{"compound": "3C-SiC", "space_group": "F-43m", "system": "N on C's site, charge +1, no free-carrier scattering, 1e20 defects/cm³", "method": "PBEsol (partly with r²SCAN force constants) + T-matrix and Boltzmann transport", "remark": "the same calculation in r2SCAN missed its lab check on dopants that give free carriers; the defect's scattering is probably a little low; the change in the bonds probably reaches beyond the atoms calculated", "lattice thermal conductivity κL at 200 K [W/(m·K)]": 866, "lattice thermal conductivity κL at 400 K [W/(m·K)]": 313, "lattice thermal conductivity κL at 600 K [W/(m·K)]": 189}